## Re(0001) with a terrace Cl coverage of 3.8 nm⁻², etch step *ReCl2 + *Cl → ReCl3(g) (the Re is an adatom, and takes Cl from the terrace), 1.05 nm² supercell
r2SCAN+rVV10 results
remark: the saddle covers only part of the step; the saddle may be that of another motion
Bader atomic charge of the reacting chlorine atom in the transition-state structure: -0.52 e

## Ru(10$\bar{1}$0) with a terrace Cl coverage of 6.5 nm⁻², etch step *RuCl3 + *Cl → RuCl4(g) (the Ru is an adatom, and takes Cl from the terrace), 0.92 nm² supercell
r2SCAN+rVV10 results
remark: its electronic state is in doubt; r2SCAN+rVV10's magnetism here may be an artefact
Bader atomic charge of the reacting chlorine atom in the transition-state structure: -0.46 e